Simulation summary

We ran HSE06 hybrid DFT on Bi4PO4Cl in C2/m and found that its computed direct band gap is 1.031 eV.